## Nb3Bi2 (R-3m)
r2SCAN results
cell volume per atom: 22.4 Å^3/atom

## MnO (P-6m2)
r2SCAN+U results
theoretical direct band gap: 2.12 eV